## tantalum disulphide (space group R-3m), platinum on the tantalum site, 25% Pt substitution
HISS results
electronic density of states near the Fermi level (within about 0.4 eV): 0.313 states/eV per atom